Computed values

In the lab, CoO (Fm-3m) shows a zone-centre TO phonon of 349 cm⁻¹ (infrared). With rev-vdW-DF2, we obtain for rock-salt cobalt(II) oxide (No. 225) (remark: the mean of the levels into which its lower symmetry splits it) a frequency of the q = 0 transverse optical mode of 360 cm^-1.